{"formula": "loss of one H atom from adsorbed CH3CH2CH2CH2 to the Mo(110) surface, leaving CH3CH2CH2CH* and H*", "xc": "harmonic transition-state theory on rev-vdW-DF2", "remark": "this method missed its lab check on barriers", "base-10 logarithm of the forward reaction rate constant in s⁻¹ at 200 °C": 8.3, "base-10 logarithm of the forward reaction rate constant in s⁻¹ at 300 °C": 9.2, "base-10 logarithm of the forward reaction rate constant in s⁻¹ at 400 °C": 9.8, "log10 of the reverse reaction rate per site in s⁻¹ at unit coverages and 300 °C": 4.7}
{"formula": "reaction Ru(acac)2(CO)2* + H* → Ru(acac)(CO)2* + Hacac* on Ru(0001) precovered with 5.0 H per nm²", "case": "1.59 nm² cell, Hacac: acetylacetone (enol), acac: acetylacetonate", "xc": "harmonic transition-state theory on optB88-vdW//rev-vdW-DF2", "remark": "the same calculation in rev-vdW-DF2 missed its lab check on clean surfaces' barriers; the search may have missed a lower arrangement of the layer; only an estimate, as no saddle converged; may be too fast, as any rise to the separated fragments isn't counted", "base-10 logarithm of the per-site forward rate constant in s⁻¹ at 200 °C and unit coverages": -0.3, "base-10 logarithm of the per-site forward rate constant in s⁻¹ at 300 °C and unit coverages": 2.2, "base-10 logarithm of the per-site forward rate constant in s⁻¹ at 400 °C and unit coverages": 4.0}